r2SCAN+D4 gives the (10-10) Cd2HgO3 surface [R-3m, no. 166] (t_film = 4.9 Å) a surface energy of 1.36 J/m².
DD-RSH-CAM gives CdZnS2 [F-43m] a theoretical widest gap near the Fermi level of 3.032 eV and a theoretical gap between filled and empty levels of 3.032 eV.
DFT (PBEsol) predicts that the (100) surface of Ba2GaSnAs [P21/m] (15.0 Å film) has a surface energy of 0.30 J/m².
HSE06 hybrid DFT predicts that La2Pt3NiIn2 [P3m1, no. 156] has a theoretical band gap of 0.00 eV.